Calculated properties

According to r2SCAN, α-NaAsF6 has a mass density of 3.24 g/cm^3, an energy relative to the most stable decomposition products of -184 meV per atom and an atomization energy per atom of 3.74 eV atom⁻¹.